Calculated properties

| crystal | space group | case | functional | remark | direction-averaged hole mass m_h (harmonic mean) [m_0] |
|---|---|---|---|---|---|
| Al3P2As | P3m1 | +2.25% shear, axes [11-20] and [1-100] | PBE+D3 | - | 0.335 |
| AlB7N8 | Cm | pressurized to 2 GPa | DFT (LDA) | doubtful | 1.076 |
| Sr2ZrSnO6 | I4/m | at 6 GPa | DFT-r2SCAN | doubtful | 2.367 |
| Mo2Se3Te | Imm2 | +3% biaxial strain in the (010) plane | r2SCAN+rVV10 | - | 0.851 |